cubic iridium germanide IrGe$_{2}$ [Fm$\bar{3}$m]; r²SCAN; electron-phonon mass enhancement parameter λ 0.815; electron mean free path (EMFP) at 300 K 5.374 nm
hexagonal hafnium scandium boride HfScB$_{4}$ [P6/mmm], (2+2) SL; r²SCAN (remark: doubtful); electron-phonon mass enhancement parameter λ 0.315
orthorhombic Y$_{2}$ScNiCu$_{2}$Al$_{3}$ [Amm2]; r²SCAN; electron-phonon mass enhancement parameter λ 0.444; electron mean free path (EMFP) at 300 K 4.216 nm
fcc Cu, +2% strain applied along the [110] axis; r²SCAN; electron-phonon mass enhancement parameter λ 0.129; electron mean free path (EMFP) at 300 K 39.77 nm; vs experiment: unstrained Cu (Fm-3m): electron–phonon coupling constant 0.13 (tunnelling)